DFT results

| Formula | Space group | Case | Theory | Result |
|---|---|---|---|---|
| Zr<sub>2</sub>W<sub>3</sub>Al | R-3m | - | RPA@r2SCAN | E<sub>f</sub> -0.14 eV atom⁻¹ |
| Ti<sub>3</sub>MoIr<sub>2</sub> | Cmmm | ε<sub>biax</sub> = -0.5% in the (001) plane | r2SCAN meta-GGA | lowest zone-center optical phonon frequency (negative if imaginary) 111.3 1/cm |